| Formula | Case | Method | Remark | Transition-state Bader charge of the reacting carbon atom [e] | Transition-state Bader charge of the reacting silicon atom [e] | Transition-state Bader charge of the reacting hydrogen atom [e] |
|---|---|---|---|---|---|---|
| otherwise H-terminated diamond(110) | reaction SiH3* → SiH2* + H* (decomposition of an adsorbed fragment; the group's H moves to a surface C atom that is bonded to its site) at two bonded surface atoms (C-SiH3 and bare C), 1.07 nm² surface cell | r2SCAN+rVV10 | the reference surface relaxed to a lower form; charges from the smooth valence density | -0.07 | 2.23 | -0.33 |